Calculations on a single Hf adatom at a close-packed step on the Ir(100) surface with r²SCAN+rVV10 yield a relative energy of the lower-edge step site (terrace = 0) of -0.460 eV.